First-principles data

Crystal & Symmetry & Method & Remark & Result \\
\hline
ZrSmO$_{2}$N & No. 31 & DD-RSH-CAM & 4f levels left out & computed excess of the smallest direct bandgap over the fundamental bandgap at the DD-RSH-CAM level 0.06 eV \\
Pr$_{3}$SbSe$_{3}$ & No. 5 & r2SCAN+rVV10 & - & shear elastic modulus 39 GPa; Young modulus 97 GPa \\
Zn$_{4}$CuBa$_{4}$Cs$_{2}$Ge$_{4}$Si$_{25}$ & No. 82 & r2SCAN meta-GGA & - & mean formation energy of a set of vacancies 1.98 eV \\
X2-scandium oxyorthosilicate & - & HSE06 hybrid DFT & - & formation energy per atom -3.4 eV per atom \\